DFT results

Calculations on triclinic C₁₀H₁₀CdI₂N₁₀ [P1̄] with r2SCAN+rVV10 yield a principal component of the electric field gradient at the cadmium site of 2.42 ×10²¹ V/m² and a quadrupole asymmetry parameter for cadmium of 0.58.
With DFT (r2SCAN), we obtain for hexagonal Y₃RhIr₂Zn₃ [P6̄2m] a principal component of the electric field gradient at the yttrium site of 3.82 ×10²¹ V/m², a quadrupole asymmetry parameter for yttrium of 0.97, a principal component of the electric field gradient at the rhodium site of -3.05 ×10²¹ V/m², a quadrupole asymmetry parameter for rhodium of 0.00, a principal component of the electric field gradient at the zinc site of -2.08 ×10²¹ V/m² and a quadrupole asymmetry parameter for zinc of 0.01.